Pt3NiPd2Si4 in Amm2, #38 / GGA-PBEsol / ΔEf: -0.56 eV per atom